DFT results

| Crystal | Space group | System | Method | Remark | ω_max(Γ) [cm⁻¹] |
|---|---|---|---|---|---|
| TaNb5S6 | P-31m | +3% biaxial strain in the (0001) plane, other dimensions held | HSE06 | without LO-TO splitting | 359 |